DFT results

We ran DFT (r2SCAN) on Ga5 Mg6 Sn1 [Immm] and found that its density of states at the Fermi level with spin-orbit coupling is 0.31 per eV per atom. We ran DFT (r2SCAN) on C2 Hf2 Ti1 [Pmmn] and found that its density of states at the Fermi level with spin-orbit coupling is 0.39 per eV per atom and its cohesive energy including spin-orbit coupling is 7.21 eV atom⁻¹. We ran DFT (r2SCAN) on P2 Pd4 Pt3 [P-1] and found that its density of states at the Fermi level with spin-orbit coupling is 0.47 per eV per atom. We ran DFT (r2SCAN) on Cu1 Ni9 Ta2 [P4/mmm] and found that its density of states at the Fermi level with spin-orbit coupling is 0.45 per eV per atom and its cohesive energy including spin-orbit coupling is 5.22 eV atom⁻¹. When Au1 P1 Sr5 [P21/m] is calculated with DFT (r2SCAN), the density of states at the Fermi level with spin-orbit coupling is 0.47 per eV per atom. We ran DFT (r2SCAN) on CoPtZnGa [F-43m] and found that its density of states at the Fermi level with spin-orbit coupling is 0.21 per eV per atom. We ran r²SCAN+rVV10 on Pt2 S6 Sb1 [C2/m] and found that its density of states at the Fermi level with spin-orbit coupling is 0.29 per eV per atom. We ran DFT (r2SCAN) on RhPt6Al [P4/mmm] and found that its density of states at the Fermi level with spin-orbit coupling is 1.08 per eV per atom and its cohesive energy including spin-orbit coupling is 5.30 eV atom⁻¹. We ran r²SCAN+rVV10 on Sb [Pmma] and found that its density of states at the Fermi level with spin-orbit coupling is 0.33 per eV per atom. When In7 Sb1 [Fm-3m] is calculated with DFT (r2SCAN), the density of states at the Fermi level with spin-orbit coupling is 0.42 per eV per atom. When Y5RuSn2 [Pnma] is calculated with DFT (r2SCAN), the density of states at the Fermi level with spin-orbit coupling is 0.71 per eV per atom. We ran DFT (r2SCAN) on CaIrSiN [P4/nmm] and found that its density of states at the Fermi level with spin-orbit coupling is 0.16 per eV per atom and its cohesive energy including spin-orbit coupling is 5.64 eV atom⁻¹. We ran r²SCAN+rVV10 on Ag3 Br2 Cl6 Th1 [C2/m] and found that its density of states at the Fermi level with spin-orbit coupling is 0.55 per eV per atom. When Ir2 La1 Zr2 [I4/mmm] is calculated with DFT (r2SCAN), the density of states at the Fermi level with spin-orbit coupling is 0.74 per eV per atom and the cohesive energy including spin-orbit coupling is 6.42 eV atom⁻¹. We ran DFT (r2SCAN) on Ca4Pu3TiN8 [R-3m] and found that its density of states at the Fermi level with spin-orbit coupling is 0.41 per eV per atom. We ran DFT (r2SCAN) on Ru4AuAl5 [P4/mmm] and found that its density of states at the Fermi level with spin-orbit coupling is 0.56 per eV per atom. When Be1 Cr1 Cs1 Te3 [Cmcm] is calculated with r²SCAN+rVV10, the density of states at the Fermi level with spin-orbit coupling is 0.13 per eV per atom. We ran DFT (r2SCAN) on Fe17 Th2 [R-3m] and found that its density of states at the Fermi level with spin-orbit coupling is 0.63 per eV per atom. When Ge2 S1 Te3 Y6 [C2/m] is calculated with r²SCAN+rVV10, the density of states at the Fermi level with spin-orbit coupling is 0.32 per eV per atom. We ran r²SCAN+rVV10 on Ca1 Te2 Y1 [R-3m] and found that its density of states at the Fermi level with spin-orbit coupling is 0.42 per eV per atom. We ran DFT (r2SCAN) on Al1 Au2 Ga1 La1 [P4/nmm] and found that its density of states at the Fermi level with spin-orbit coupling is 0.52 per eV per atom. We ran DFT (r2SCAN) on Ba6Au2As [Pnnm] and found that its density of states at the Fermi level with spin-orbit coupling is 0.86 per eV per atom. We ran DFT (r2SCAN) on Al2 La3 Sn4 [C2/m] and found that its density of states at the Fermi level with spin-orbit coupling is 0.49 per eV per atom. We ran DFT (r2SCAN) on Zr6Co2Sn [Immm] and found that its density of states at the Fermi level with spin-orbit coupling is 1.00 per eV per atom.